DFT results

At the r2SCAN meta-GGA level, In₂Al₅P₅Sb₂ (R3m) (-3% [112̄0] uniaxial strain) shows an E_strain of 7.610 meV/atom and a uniaxial stress (tension positive) of -3.365 GPa.

According to MACE-MPA-0 (machine-learned potential), MgZn₄SSe₄ (R3m) (biaxially strained by +0.75% in the (101̄0) plane) has an E_strain of 0.828 meV/atom and a mean in-plane stress σ_∥ (positive = tensile) of 0.742 GPa.

According to MACE-MPA-0 (machine-learned potential), Cu6SnMoS8 (F-43m) (+1.8% shear strain between [110] and [001]) has an E_strain of 0.548 meV/atom and a shear stress σ_s of 0.486 GPa.

At the MACE-MPA-0+D3(BJ) (machine-learned potential) level, CaBiSe₂Br (C2/m) (biaxially strained by -1.5% in the (001) plane) shows an E_strain of 2.880 meV/atom and a mean in-plane stress σ_∥ (positive = tensile) of -1.076 GPa.

At the PET-MAD-S 1.6 (machine-learned potential) level, RuIn₃ (P4₂/mnm) (under uniaxial strain of +1% in the [100] direction, other dimensions fixed) shows an E_strain of 1.166 meV/atom and a uniaxial stress (tension positive) of 1.628 GPa.

According to MACE-MPA-0 (machine-learned potential), W2B (I4/mcm) (-2.25% uniaxial strain along [001], other dimensions held) has an E_strain of 10.45 meV/atom and a uniaxial stress (tension positive) of -12.62 GPa.

According to r2SCAN meta-GGA, Pb₃Si₃N₈ (P6̄) (biaxially strained by +1.6% in the (0001) plane) has an E_strain of 4.819 meV/atom and a mean in-plane stress σ_∥ (positive = tensile) of 3.754 GPa.

According to PET-OMat-S (machine-learned potential), Rb₂Cu₂TiS₄ (P4₂/mcm) (biaxially strained by +1% in the (001) plane) has an E_strain of 1.151 meV/atom and a mean in-plane stress σ_∥ (positive = tensile) of 0.768 GPa.

According to PET-OMAD-S (machine-learned potential), ZnS (P6₃mc) (+2.4% [112̄0] uniaxial strain) has an E_strain of 3.099 meV/atom and a uniaxial stress (tension positive) of 2.151 GPa.

At the PET-OMAD-S (machine-learned potential) level, Rb₄O₈ICl₃ (Imm2) (+2% [010] uniaxial strain) shows an E_strain of 0.506 meV/atom and a uniaxial stress (tension positive) of 0.344 GPa.

At the r²SCAN+D3(BJ) level, CaPS₃ (R3̄) (+1.5% [11̄00] uniaxial strain) shows an E_strain of 0.971 meV/atom and a uniaxial stress (tension positive) of 0.943 GPa.

According to rigid-ion Morse (force field), rock salt CaO (under uniaxial strain of +2.4% in the [110] direction, other dimensions fixed) has an E_strain of 4.698 meV/atom and a uniaxial stress (tension positive) of 4.487 GPa.

At the SevenNet-l3i5+D3(BJ) (machine-learned potential) level, Ag₅PO₄F₂ (Amm2) (-1.5% [100] uniaxial strain) shows an E_strain of 0.535 meV/atom and a uniaxial stress (tension positive) of -0.846 GPa.

According to HSE06 hybrid DFT, UReB₃ (P6₃/mmc) (+0.8% [112̄0] uniaxial strain) has an E_strain of 1.294 meV/atom and a uniaxial stress (tension positive) of 4.468 GPa.

At the PET-OMat-S (machine-learned potential) level, Nb2Ti3V4 (P-3m1) (+1% biaxial strain in the (0001) plane) shows an E_strain of 1.594 meV/atom and a mean in-plane stress σ_∥ (positive = tensile) of 1.732 GPa.

At the DFT (PBEsol) level, Ca₃SiO (Imma) (+1% [010] uniaxial strain) shows an E_strain of 0.658 meV/atom and a uniaxial stress (tension positive) of 1.153 GPa.